Y8SiSe3S3 [R-3m]
functional: r2SCAN
mean Bader charge (Y): 1.55 e
mean Bader charge (Si): -2.19 e
mean Bader charge (Se): -1.62 e
mean Bader charge (S): -1.79 e

AgZnPO4 [I-4]
functional: r2SCAN
energy above hull: 9 meV/atom
cohesive energy: 4.52 eV/atom
density: 4.49 g/cm³

Ba₅CaTe₆ [C2/m, No. 12]
functional: r2SCAN+rVV10
bulk over shear modulus: 1.73
longitudinal sound speed: 3.44 km/s
transverse sound speed: 1.96 km/s
mean sound speed: 2.18 km/s
Debye temperature: 188 K
minimum lattice thermal conductivity: 0.34 W/(m K)

dicalcium ferrite (Ca₂Fe₂O₅) [Fmmm, No. 69]
functional: HSE06
calculated least direct gap: 3.19 eV

ordered Ba₀.₂Sr₀.₈TiO₃ [P4/mmm, No. 123]
functional: r2SCAN
volume: 12.1 Å³/atom

FePd₆Cu₂ [Fmmm, No. 69]
functional: r2SCAN
elastic constant (C11): 234 GPa
elastic constant (C12): 163 GPa
elastic constant (C13): 133 GPa
elastic constant (C22): 214 GPa
elastic constant (C23): 162 GPa
elastic constant (C33): 238 GPa

K2NaInBr6 [P21/c]
functional: r2SCAN+rVV10
hole mass (at 12° from c): 4.0 m_e
hole mass (at 12° from the normal to the bc plane): 16 m_e
hole mass (along b): 17 m_e

NbCoB₃ [Cmcm, No. 63]
functional: r2SCAN
elastic constant (C44): 195 GPa
elastic constant (C55): 218 GPa
elastic constant (C66): 206 GPa